Computed values

Compound & Space group & Theory & Result \\
\hline
tetragonal RhW & P4/mmm & r²SCAN & nearest-neighbour spacing d(Rh–Rh) 2.74 Å; nearest-neighbour spacing d(W–W) 2.74 Å \\
hexagonal Ba$_{2}$TeS & P6$_{3}$/mmc & r²SCAN+rVV10 shifted to the HSE06 gap & refractive index at 589 nm (E ⊥ c) 2.40; n$_{c}$(589 nm) 2.41 \\
Ta2CTe2 & R-3m & r²SCAN+rVV10 & free-carrier plasma energy without interband screening 2.56 eV; minimum Drude plasma frequency over polarization directions 0.76 eV; lowest plasmon energy 20.07 eV; percentage of solar radiation absorbed by an opaque slab 52 %; daylight transmittance of a 10 nm film 42 %; hyperbolic window width 0.00 eV \\
trigonal FeSn$_{2}$C$_{6}$N$_{6}$ & P-3 & r²SCAN+rVV10 & bulk modulus B 23 GPa \\